According to DFT-PBEsol, tetragonal Mn2LaBaS5 (P4/mmm) (at 8 GPa) has a magnetization M of 0.72 μB per atom.
At the DFT-PBEsol level, tetragonal AgV7 (I4/mmm) shows a volume of 13.4 Å3/atom.
At the SevenNet-0 (machine-learned potential) level, rhombohedral GaW2C (R-3m) (remark: doubtful: it relaxed to a cell whose proportions differ from the given one's by over 8%) shows a volume of 13.4 Å3/atom.
According to DFT-PBEsol, cubic U2RbKO6 (Fm-3m) (+3% uniaxial strain along [111]) has a unit-cell parameter a of 8.624 Å, a ρ of 7.223 g cm⁻³, a mean NN distance of 2.326 Å, a shortest Rb nearest-neighbour distance of 3.008 Å, a longest Rb bond length in the first coordination shell of 3.089 Å and a mean ε_trans of -1.005 %.
At the hybrid DFT (HSE06) level, Ca3FeRuSe8 (R3m) shows a maximum spin magnetic moment on a single atom of 3.484 μ_B.
At the r²SCAN+D3(BJ) level, tetragonal FeO4 (I-42m) shows a volume of 13.0 Å3/atom.
At the RPA@r²SCAN level, rhombohedral CuCo2Si2 (R3m) (remark: doubtful: it includes the strain energy of another functional's geometry) shows a formation enthalpy of -0.11 eV per atom.
According to HISS, trigonal CrTaTi4B4 (P3m1) has a calculated bandgap of 0.00 eV.